First-principles data

Within r²SCAN+rVV10, the reaction SiH4(g) → SiH3* + H* (dissociative adsorption) at the two atoms of one dimer (bare Si and bare Si) on clean Si(001)-2×1, strained by −1.5% in its plane (2.29 nm² cell) (remark: not checked against measurements) is found to have a pre-reaction adsorption energy, negative when bound of -0.41 eV and an E(product) − E(separated reactants) of -2.24 eV.
Within r²SCAN+rVV10, the reaction O-H* + AlCl3 → O-AlCl2* + HCl (first ligand exchange) on silanol-terminated SiO2(101) in the α-cristobalite structure, αOH = 4.9 OH/nm² (single silanols only) (1.63 nm² surface cell) (remark: not checked against measurements) is found to have a pre-reaction adsorption energy, negative when bound of -1.72 eV, an energy of reaction between isolated reactants and isolated products of -1.33 eV, an energy of reaction from isolated reactants to adsorbed products, before any product desorbs of -1.69 eV and a ΔE_des of the gaseous product of 0.36 eV.